Computed values

Calculations on SnHg2Se2Te (P3m1) with rev-vdW-DF2 yield a ΔEf of -0.2 eV/atom.